crystal & symmetry & case & functional & remark & result \\
\hline
monoclinic hafnium(IV) oxide & - & Co-for-Hf substitution (CoHf), charge 0, spin 5/2, about C1 symmetry, nucleus: O with 1 Co at 2.06 Å and 3 Hf at 2.12 to 2.22 Å, 2.06 Å from the atom with the most spin & r2SCAN on HSE06 geometries & a lower, rearranged state exists & C$_{Q}$(¹⁷O) -1.86 MHz; N↑ − N↓ in the atom's Voronoi cell 0.098 electrons \\
monoclinic zirconium(IV) oxide & #14 & N at an interstitial site (N$_{i}$), charge -2, spin 1/2, about C1 symmetry, nucleus: O with 3 Zr at 2.04 to 2.15 Å, 2.51 Å from the atom with the most spin & r2SCAN on HSE06 geometries & this charge is never the stable one; the sign means little, as η is near 1 & C$_{Q}$(¹⁷O) -0.95 MHz \\